Calculated properties

Crystal & Space group & Case & Method & Remark & Result \\
\hline
Ca2FeN2 & C2/m & - & PBEsol & not the ground state & lattice constant a 10.68 Å; lattice constant b 4.908 Å; lattice constant c 6.566 Å; density 3.695 g/cm³; mean distance to the nearest neighbour 2.028 Å; β of the conventional cell 121.1 ° \\
TiMnFeCo & F-43m & - & SevenNet-0 (machine-learned potential) & - & shear modulus (Hill average) 38.23 GPa; Young's modulus (Hill average) 104.7 GPa; elastic constant C11 175.3 GPa; elastic constant C12 111.7 GPa; elastic constant C44 43.22 GPa; Poisson's ratio (Hill average) 0.369 \\
CaNi2O5 & Pmmn & Cu_Ni defect, substitution level 1/8 & vdW-DF-C09 & doubtful: it includes the strain energy of another functional's geometry & substitution energy 0.9 eV \\
LiLa2O3H & Immm & (010) surface, 7.5 Å film & N12-SX & - & ionization energy 4.9 eV \\